formula, symmetry, method, result
Bi4Pt3PdSr2, P-4m2, r2SCAN+rVV10, bismuth 6p occupation number per atom 3.5; centroid of the occupied Bi 6p PDOS (EF = 0) -3.45 eV
CoNb2B2, Cmmm, r²SCAN, niobium 4d occupation number per atom 4.2; centroid of the occupied Nb 4d PDOS (EF = 0) -3.33 eV; cobalt 3d occupation number per atom 7.6; centroid of the occupied Co 3d PDOS (EF = 0) -3.01 eV; boron 2p occupation number per atom 2.5; centroid of the occupied B 2p PDOS (EF = 0) -4.77 eV
AuCu4Pd, P21/m, r²SCAN, palladium 4d occupation number per atom 9.5; centroid of the occupied Pd 4d PDOS (EF = 0) -2.75 eV; copper 3d occupation number per atom 9.8; centroid of the occupied Cu 3d PDOS (EF = 0) -2.60 eV; gold 5d occupation number per atom 9.7; centroid of the occupied Au 5d PDOS (EF = 0) -5.06 eV
GaCu2Rh5B2, P4/mbm, r²SCAN, gallium 4p occupation number per atom 2.2; centroid of the occupied Ga 4p PDOS (EF = 0) -3.93 eV; boron 2p occupation number per atom 2.3; centroid of the occupied B 2p PDOS (EF = 0) -4.73 eV
C13H18N2O3, P21, r2SCAN+rVV10, nitrogen 2p occupation number per atom 3.1; N 2p-band center vs. VBM (occupied states) -4.59 eV
Ca3Si8P14, P21/c, r²SCAN, silicon 3p occupation number per atom 2.5; phosphorus 3p occupation number per atom 3.8; P 3p-band center vs. VBM (occupied states) -3.39 eV
Ga2Au6BaGe2, P-1, r²SCAN, gallium 4p occupation number per atom 2.5; centroid of the occupied Ga 4p PDOS (EF = 0) -4.17 eV; germanium 4s occupation number per atom 1.7; centroid of the occupied Ge 4s PDOS (EF = 0) -8.55 eV; germanium 4p occupation number per atom 2.9; centroid of the occupied Ge 4p PDOS (EF = 0) -3.71 eV
BaHgNiF6, P-31c, r2SCAN+U, barium 5p occupation number per atom 6.0; Ba 5p-band center vs. VBM (occupied states) -9.72 eV; mercury 5d occupation number per atom 9.9; Hg 5d-band center vs. VBM (occupied states) -3.94 eV; nickel 3d occupation number per atom 8.1; Ni 3d-band center vs. VBM (occupied states) -1.34 eV
MgNbRu2, Fm-3m, r²SCAN, niobium 4d occupation number per atom 4.1; centroid of the occupied Nb 4d PDOS (EF = 0) -2.67 eV; ruthenium 4d occupation number per atom 7.5; centroid of the occupied Ru 4d PDOS (EF = 0) -2.11 eV
Rh5SnB2, Immm, r²SCAN, boron 2p occupation number per atom 2.3; centroid of the occupied B 2p PDOS (EF = 0) -4.59 eV
CoCaP, C2/m, r²SCAN, cobalt 3d occupation number per atom 8.1; centroid of the occupied Co 3d PDOS (EF = 0) -1.81 eV; phosphorus 3p occupation number per atom 4.2; centroid of the occupied P 3p PDOS (EF = 0) -3.95 eV
Ti3Ni12Si, P4/mmm, r²SCAN, titanium 3d occupation number per atom 3.0; centroid of the occupied Ti 3d PDOS (EF = 0) -3.07 eV; nickel 3d occupation number per atom 8.9; centroid of the occupied Ni 3d PDOS (EF = 0) -2.38 eV; silicon 3p occupation number per atom 3.1; centroid of the occupied Si 3p PDOS (EF = 0) -5.24 eV
ZnHf2As, P21/m, r²SCAN, hafnium 5d occupation number per atom 3.4; centroid of the occupied Hf 5d PDOS (EF = 0) -2.32 eV; zinc 3d occupation number per atom 9.9; centroid of the occupied Zn 3d PDOS (EF = 0) -7.85 eV; arsenic 4s occupation number per atom 1.5; centroid of the occupied As 4s PDOS (EF = 0) -12.58 eV
Ag3Sc3Sb4, I-43d, r²SCAN, antimony 5p occupation number per atom 3.9; Sb 5p-band center vs. VBM (occupied states) -2.70 eV
lorándite TlAsS2, -, r2SCAN+rVV10, sulfur 3p occupation number per atom 4.5; S 3p-band center vs. VBM (occupied states) -2.51 eV
Cu4MgNd, F-43m, r²SCAN, neodymium 5d occupation number per atom 3.0; centroid of the occupied Nd 5d PDOS (EF = 0) -2.57 eV; copper 3d occupation number per atom 9.8; centroid of the occupied Cu 3d PDOS (EF = 0) -3.12 eV
CsAcCdTe3, Cmcm, r2SCAN+rVV10, cesium 5p occupation number per atom 6.0; Cs 5p-band center vs. VBM (occupied states) -8.09 eV; cadmium 4d occupation number per atom 10; Cd 4d-band center vs. VBM (occupied states) -8.20 eV; actinium 6d occupation number per atom 1.9; actinium 5f occupation number per atom 0.5
C4H14Cl2N2S2Te, P-1, r2SCAN+rVV10, chlorine 3p occupation number per atom 5.7; Cl 3p-band center vs. VBM (occupied states) -1.82 eV
AgCoSe2, R3m, r²SCAN, silver 4d occupation number per atom 9.8; Ag 4d-band center vs. VBM (occupied states) -4.19 eV; cobalt 3d occupation number per atom 7.7; Co 3d-band center vs. VBM (occupied states) -1.80 eV; selenium 4p occupation number per atom 4.6; Se 4p-band center vs. VBM (occupied states) -3.75 eV
MoTiGe4, Cmmm, r²SCAN, germanium 4p occupation number per atom 2.7; centroid of the occupied Ge 4p PDOS (EF = 0) -3.68 eV
K2GeOS2, C2/m, r2SCAN+rVV10, potassium 3p occupation number per atom 6.0; K 3p-band center vs. VBM (occupied states) -12.47 eV; germanium 4s occupation number per atom 0.9; Ge 4s-band center vs. VBM (occupied states) -8.52 eV; germanium 4p occupation number per atom 1.6; Ge 4p-band center vs. VBM (occupied states) -4.78 eV
CdTl3Rb3Br8, R-3m, r2SCAN+rVV10, rubidium 4p occupation number per atom 6.0; Rb 4p-band center vs. VBM (occupied states) -9.51 eV; thallium 6s occupation number per atom 2.0; Tl 6s-band center vs. VBM (occupied states) -3.27 eV; thallium 6p occupation number per atom 0.8; cadmium 4d occupation number per atom 10
BaCaInN, Cmcm, r2SCAN+rVV10, barium 5p occupation number per atom 5.9; centroid of the occupied Ba 5p PDOS (EF = 0) -12.99 eV; indium 5s occupation number per atom 1.4; centroid of the occupied In 5s PDOS (EF = 0) -4.95 eV; indium 5p occupation number per atom 2.2; centroid of the occupied In 5p PDOS (EF = 0) -1.36 eV
TbVO8Se2, P21/m, r²SCAN, oxygen 2p occupation number per atom 4.8; O 2p-band center vs. VBM (occupied states) -2.73 eV
PdKCsF6, P3m1, r²SCAN, cesium 5p occupation number per atom 5.9; Cs 5p-band center vs. VBM (occupied states) -4.54 eV; potassium 3p occupation number per atom 6.0; K 3p-band center vs. VBM (occupied states) -10.60 eV; palladium 4d occupation number per atom 7.5; Pd 4d-band center vs. VBM (occupied states) -3.15 eV
Ir3CoBa2O12, C2/m, r2SCAN+U, barium 5p occupation number per atom 5.9; centroid of the occupied Ba 5p PDOS (EF = 0) -12.28 eV; cobalt 3d occupation number per atom 6.9; centroid of the occupied Co 3d PDOS (EF = 0) -3.76 eV; iridium 5d occupation number per atom 6.2; centroid of the occupied Ir 5d PDOS (EF = 0) -4.51 eV
AuRh4Sr2Sb3, P-4m2, r²SCAN, rhodium 4d occupation number per atom 8.6; centroid of the occupied Rh 4d PDOS (EF = 0) -2.41 eV; gold 5d occupation number per atom 9.7; centroid of the occupied Au 5d PDOS (EF = 0) -4.52 eV; antimony 5s occupation number per atom 1.6; centroid of the occupied Sb 5s PDOS (EF = 0) -10.17 eV
corundum-type Ta2Mg4O9, -, r²SCAN, tantalum 5d occupation number per atom 2.3; Ta 5d-band center vs. VBM (occupied states) -3.38 eV; oxygen 2p occupation number per atom 5.2; O 2p-band center vs. VBM (occupied states) -1.93 eV
Y4GaSi3, Pmm2, r²SCAN, silicon 3p occupation number per atom 3.0; centroid of the occupied Si 3p PDOS (EF = 0) -2.90 eV
CoFeW, Imma, r²SCAN, tungsten 5d occupation number per atom 5.1; centroid of the occupied W 5d PDOS (EF = 0) -2.70 eV; iron 3d occupation number per atom 6.7; centroid of the occupied Fe 3d PDOS (EF = 0) -2.98 eV; cobalt 3d occupation number per atom 7.7; centroid of the occupied Co 3d PDOS (EF = 0) -2.86 eV
C16H14CoN2O5, P-1, r2SCAN+rVV10, carbon 2p occupation number per atom 2.5; C 2p-band center vs. VBM (occupied states) -5.89 eV; oxygen 2p occupation number per atom 4.8; O 2p-band center vs. VBM (occupied states) -4.35 eV
RhMoNb2, P4/mmm, r²SCAN, niobium 4d occupation number per atom 4.1; centroid of the occupied Nb 4d PDOS (EF = 0) -2.85 eV; molybdenum 4d occupation number per atom 5.3; centroid of the occupied Mo 4d PDOS (EF = 0) -2.50 eV; rhodium 4d occupation number per atom 8.2; centroid of the occupied Rh 4d PDOS (EF = 0) -3.37 eV